{"formula": "HfSiO4", "sg": "#141", "case": "phosphorus-phosphorus pair (P_Si–P_Si), charge +1, spin 1/2, about C1 symmetry, nucleus: O with 1 P at 1.68 Å and 2 Hf at 2.11 to 2.19 Å, 1.68 Å from the atom with the most spin", "xc": "r2SCAN on HSE06 geometries", "remark": "this charge is never the stable one", "quadrupolar coupling constant χ of oxygen-17 [MHz]": -4.11, "net spin within the atom's Voronoi cell [electrons]": 0.169}
{"formula": "Ge", "case": "sulfur-bismuth pair (S_Ge–Bi_Ge), at the measured lattice, charge -1, Cs symmetry, local vibrational mode: the 2nd highest of 2", "xc": "r²SCAN", "remark": "less sure, as it changed much with one k-point", "vibrational isotope shift Δν in the harmonic approximation with the defect's S changed from ³²S to ³⁴S [cm^-1]": -0.9}
{"formula": "m-HfO2", "case": "hydrogen-tin pair (H_i–Sn_Hf), total magnetic moment 1 μB for q = -2 and 0 μB for q = -3", "xc": "DD-r2SCAN", "remark": "one charge is never the lowest (negative U); the pair isn't bound at some charges", "(−2/−3) defect level above the top of the valence band [eV]": 4.89, "(−2/−3) defect level below the bottom of the conduction band [eV]": 1.69}
{"formula": "Al(CH3)2Cl2* → Al(CH3)Cl2* + CH3* on the Al/Cu-terminated θ-CuAl2(101) surface", "xc": "r2SCAN+rVV10//rev-vdW-DF2", "remark": "the same calculation in rev-vdW-DF2 missed its lab check; DFT didn't follow the whole path", "transition-state energy relative to the adsorbed reactant [eV]": 0.62}
{"formula": "alpha-Al2O3", "case": "yttrium-gallium pair (Y_Al–Ga_Al), charge -1, spin 1/2, about C1 symmetry, nucleus: Y with 6 O at 2.03 to 2.34 Å, part of the defect, 2.75 Å from the atom with the most spin", "xc": "HSE06", "remark": "this charge is never the stable one; the isotropic part lacks core polarization", "⁸⁹Y Fermi contact coupling a_iso [MHz]": -18.7, "A_dip(⁸⁹Y) (A∥ = A_iso + 2A_dip) [MHz]": -1.95}
{"formula": "alpha-quartz GeO2", "sg": "P3121", "case": "Al on Ge's site, net spin 2 μB at charge +1 and 1 μB at charge 0, in a metastable form at charge 0", "xc": "r²SCAN", "remark": "one charge would lose its carrier to a band; such values missed their lab check", "effective mode energy in charge state +1, one-dimensional +1/0 configuration coordinate [meV]": 18, "relaxation energy in charge state 0, from the equilibrium geometry of charge state +1 [eV]": 0.45, "Huang-Rhys parameter for charge state 0, from the relaxed geometry of charge state +1": 9.9, "effective mode energy in charge state 0, one-dimensional +1/0 configuration coordinate [meV]": 24, "PL band width W(0 K) for electron capture by the +1 state [eV]": 0.41}
{"formula": "Bi-doped Si3Ge (P-4m2, 1.04% of Si sites substituted, 3.8×10²⁰ cm⁻³)", "case": "ordered-alloy crystal, periodically repeated neutral dopant, C2v site next to 2 Si and 2 Ge, fixed undoped r2SCAN cell, no spin–orbit coupling", "xc": "HSE06 on r2SCAN geometries", "remark": "not checked against measurements; another form is close in energy, and other methods may prefer it", "change in VBM energy due to doping, with the host atom cores as reference [eV]": -0.012, "spectral weight retained by the valence band edge [%]": 99, "VBM weight on Bi [%]": 1.4, "shift of the conduction band minimum on doping, referenced to the host atomic cores [eV]": -0.040, "Bloch spectral weight of the CB edge [%]": 99, "Bi character of the CBM [%]": 0.9}
{"formula": "bare (110)-oriented molybdenum surface", "case": "surface Mo atom (bonded to 10 Mo, and to Si and I of the adsorbate; 0.1 Å above the adsorbate-free surface's top heavy atom; one of 3 alike) beside reacted SiI4 (split into Si (on Mo) and 4 × I (on Mo)), areal coverage of 0.89 per square nanometer", "xc": "r2SCAN+rVV10", "remark": "other products may be lower", "shortest Mo–Mo bond length [Å]": 2.69, "Mo-Mo bond length (max) [Å]": 3.25, "substrate–adsorbate bond distance d(Mo–Si) [Å]": 2.47, "substrate–adsorbate bond distance d(Mo–I) [Å]": 2.94}
{"formula": "GaN", "case": "zinc-zinc pair (Zn_Ga–Zn_Ga), most stable configuration of each charge state", "xc": "r²SCAN", "remark": "not checked against measurements", "minimum principal component of the elastic dipole tensor for q = 0 (positive = expansive) [eV]": 0.1, "second-largest principal component of the elastic dipole tensor for charge state 0 (positive if the defect expands the lattice) [eV]": 0.8, "elastic dipole tensor, max. principal value (q = 0, > 0 for expansion) [eV]": 7.2}
{"formula": "3C-SiC", "sg": "F-43m", "case": "Co on Si's site, 3C polytype, charge 0, spin 1/2, about Cs symmetry, nucleus: C with 3 Si at 1.86 to 1.90 Å and 1 Co at 1.93 Å, 1.93 Å from the atom with the most spin", "xc": "r2SCAN on HSE06 geometries", "net spin within the atom's Voronoi cell [electrons]": -0.009}
{"formula": "an As vacancy near the interface of pseudomorphic In0.5Ga0.5As on InP(001)", "case": "6.6 Å into the In0.5Ga0.5As from interface 1, at a site bonded to 2 Ga + 2 In", "xc": "HSE06", "remark": "one site in one model; one charge is only metastable; not converged with the cell's size; this method missed its lab check; includes rebonding", "Franck–Condon (vertical) charge transition level, 0 → -1, above the In0.5Ga0.5As valence band edge [eV]": 1.09, "ionic relaxation energy in charge state -1 after a vertical transition from charge state 0 [eV]": 0.40, "Franck–Condon (vertical) charge transition level, -1 → 0, above the In0.5Ga0.5As valence band edge [eV]": 0.38, "ionic relaxation energy in charge state 0 after a vertical transition from charge state -1 [eV]": 0.31, "ΔQ (0/-1) [amu^½ Å]": 8.1}
{"formula": "amorphous Ta3N5", "case": "reaction Ta-N + H2S → Ta-SH + H-N of one molecule with one Ta-N bond, at one 1.94 Å bond picked for a low product, with the attacked Ta bonded to 5 N, and the leaving N to 3 Ta at angles of 100° and 102° to the bond, before the molecule comes", "xc": "r2SCAN+rVV10", "remark": "a learned potential made the glass", "q_Bader(attacked Ta) [e]": 2.56, "Bader effective charge of the departing N atom [e]": -1.41}